diffusion of the B interstitial or interstitialcy along the Σ9 (221)[1-10] symmetric tilt grain boundary in diamond-cubic Si (charge 0) was studied in DFT (PBEsol) (remark: not checked against measurements; a filled level lies in the conduction band, so the defect's own charge may not be the cell's), where its lowest-direction migration energy relative to bulk equals 0.51 eV and its migration barrier in the easiest direction minus the bulk's, plus the segregation energy equals -0.32 eV.

Within DFT (PBEsol), diffusion of the pair of substitutional Cl and a vacancy on Cu sites along the (112)[1-10] symmetric tilt grain boundary in θ-CuAl2 (remark: not checked against measurements; a path might leave an antisite behind; the defect's lowest form includes an antisite, and might come apart; a lower path may exist) is found to have a lowest-direction migration energy relative to bulk of 1.18 eV and a migration barrier in the easiest direction minus the bulk's, plus the segregation energy of -0.19 eV.

diffusion of the pair of substitutional P and a vacancy on Ti sites along the (113) twin boundary in C54 TiSi2 (with a the shortest axis and c the longest) was studied in DFT (r2SCAN) (remark: not checked against measurements; a path might leave an antisite behind; may depend on the cell's width; the defect's lowest form includes an antisite, and might come apart; a lower path may exist), where its lowest-direction migration energy relative to bulk equals 1.24 eV and its migration barrier in the easiest direction minus the bulk's, plus the segregation energy equals -3.33 eV.